DFT results

HSE06@PBE gives Ga5PSb4 (I-4) a calculated lowest direct bandgap of 1.020 eV.

PBE+D3(BJ) predicts that tetragonal SnCdO2 (P4mm) has a calculated lowest direct bandgap of 1.093 eV.

HSE06@PBE gives monoclinic SnAs2O7 (P2_1/c) a calculated lowest direct bandgap of 3.969 eV.

PBE0 predicts that tetragonal BaTiO3 (ε_biax = -0.5% in the (100) plane) has a calculated lowest direct bandgap of 4.496 eV. When unstrained BaTiO3 (tetragonal, P4mm) is measured, the smallest direct gap is 3.05 eV (single crystal, 298 K, from k^2 extrapolation, optical absorption edge).

HSE06 gives monoclinic ordered MoS1.25Se0.75 (Pm) (Pm-type order, 25% pairs of dissimilar atoms) a calculated lowest direct bandgap of 1.766 eV.

HSE06@PBE gives rhombohedral InAlS3 (R3c) ([11-20]–[0001] shear strain: +1.5%) a calculated lowest direct bandgap of 2.433 eV.

r2SCAN+rVV10 predicts that akimotoite (MgSiO3) (R-3) (+1% uniaxial strain along [0001]) has a calculated lowest direct bandgap of 7.213 eV. Experimentally, unstrained MgSiO3 (enstatite, Pbca) has a band gap of 8.8 eV (300 K, normal-incidence specular reflectance).

PBEsol predicts that LaN3O6 (R3m) (-1.2% biaxial strain in the (0001) plane) has a calculated lowest direct bandgap of 2.285 eV.

HSE06@PBE gives trigonal In4GaAlP6 (P3m1) a calculated lowest direct bandgap of 1.442 eV.

HSE06 gives rhombohedral Y6ScGaN8 (R-3m) a calculated lowest direct bandgap of 1.853 eV.

PBEsol predicts that MgAl2ZrO6 (R32) has a calculated lowest direct bandgap of 3.656 eV.

PBE+U predicts that PbSrTi2O6 (P4mm) has a calculated lowest direct bandgap of 2.846 eV.